First-principles data

* rhombohedral InGaZnO4 (R3m) with Ce substituting for 11.1% of the In (1.4×10²¹ dopants per cm³), crystal with Ga and Zn in separate layers, periodic array of neutral dopants, at the undoped r2SCAN lattice, no spin-orbit coupling: TASK on r2SCAN geometries (remark: not checked against measurements; dopant states pin the Fermi level, so the carrier count is an estimate) mean energy of the second-lowest majority-spin Ce f level in the conduction band (above the valence band edge) 4.63 eV, bottom of the second-lowest majority-spin Ce f level in the conduction band (above the valence band edge) 4.49 eV, top of the second-lowest majority-spin Ce f level in the conduction band (above the valence band edge) 4.80 eV, filling of the second-lowest majority-spin Ce f level in the conduction band 0.0 %, share on Ce of the second-lowest majority-spin Ce f level in the conduction band 92 %